We ran r²SCAN+rVV10 on P-421c Pd4S(100) on R3m MoS2(0001) and found that its minimum atom–atom distance between film and substrate is 2.30 Å and its interface dipole is 0.0390 eV.